Calculated properties

compound  symmetry  system  functional  remark  result
Br6CaTh  Pmma  atomically thin sheet, 2-layer-thick film  PET-OMat-S+D3(BJ) (machine-learned potential)  doubtful: a label or description may not fit the structure that was computed  energy of cleavage 0.24 J/m^2
CN3Ti6V2  Cm  -  PBEsol  -  N(E) within ~0.4 eV of EF 0.630 states/eV per atom; shear modulus (VRH average) 100.4 GPa; polycrystalline Young's modulus (Hill) 256.8 GPa; VRH Poisson's ratio 0.279
BaInRh2  R-3m  -  vdW-DF3-opt2  -  N(E) within ~0.2 eV of EF 0.771 states/eV per atom; average band velocity magnitude at EF 3.519 10⁵ m/s
(11-20) HgNa4P2 surface  R-3m  9.9 Å thick layer  PBEsol  -  surface energy γ 0.39 J/m^2